According to r2SCAN, Ar at the bcc Mo Σ5 (310)[001] symmetric tilt GB (1 solute atom per 0.78 nm²) (remark: not checked against measurements) has a free-surface segregation energy from a substitutional site in bulk Mo (negative if bound) (solute left where the cleavage finds it) of -8.38 eV.
According to r2SCAN, Pt at the Mo/TiN coincidence phase boundary, (110) plane of Mo against the Ti-terminated (111) plane of TiN (solute coverage 1 atom per 0.98 nm², 14:13 coincidence cell, 0.8° rotation, TiN strained 0.2% and -2.7%) (remark: not checked against measurements; an idealized interface, with no sites tried inside the TiN) has a free-surface segregation energy from a substitutional site in bulk Mo (negative if bound) (solute on the Mo fracture surface) of -1.29 eV.